Simulation summary

Crystal, Symmetry, System, Theory, Remark, Result
intermetallic V2Pd5Pt, I4/mmm, -, vdW-DF2, not the ground state, formation energy -0.22 eV/atom
beryllium lead tin telluride BePbSn2Te4, P2/m, -, DFT (PBEsol), -, mean distance from the Be site to its 6 nearest neighbours 2.838 Å
Al4AsSb3, Amm2, at 3 GPa, revTPSS, -, volume 26.5 Å³/atom
Th4N4BrCl3, I4mm, -, r2SCAN+SOC, -, volume 20.0 Å³/atom
Au2AsPSe8, C2, -, DFT (PBEsol), -, volume 25.9 Å³/atom
Mg2Cd4SeTe5, P3m1, -, PET-MAD-S 1.6 (machine-learned potential), without LO-TO splitting, highest zone-center phonon frequency 304 cm-1
scandium gallium aluminum phosphide Sc2GaAl3P6, P31m, -, DFT (PBEsol), -, formation energy -0.61 eV/atom
intermetallic Ti4NbWAl6, C2/m, -, DFT (PBEsol), -, bulk modulus 138 GPa
intermetallic Co2NiCu3Sn6, R-3, external pressure of 4 GPa, N12, -, density of states within about 0.4 eV of the Fermi level 0.526 states/eV per atom
Ag2Sc2S3Se, C2, -, PBEsol0, -, theoretical smallest direct gap 3.724 eV
hafnium molybdenum gallium carbide HfMo3Ga2C2, P3m1, -, DFT (r2SCAN), -, phonon-limited resistivity at 300 K 50.5 μΩ cm
WMo2, P-1, -, DFT (LDA), -, density of states within about 0.2 eV of the Fermi level 0.591 states/eV per atom
magnesium nickel thorium nitride MgNiTh2N4, Pmm2, -, DFT (PBEsol), -, density of states within about 0.2 eV of the Fermi level 0.254 states/eV per atom
Mg3Hf2ZrIr3In3, Imm2, -, DFT (r2SCAN), -, highest zone-centre vibration of the computed cell 309.5 cm⁻¹; energy of mixing from MgZrIrIn and MgHfIrIn in the F-43m structure -0.415 meV/atom
aluminum telluride AlTe, Fm-3m, -, DFT (r2SCAN), without LO-TO splitting, highest zone-center phonon frequency 123 cm-1
intermetallic MgAuIn, F-43m, -, DFT (PBEsol), -, volume 22.1 Å³/atom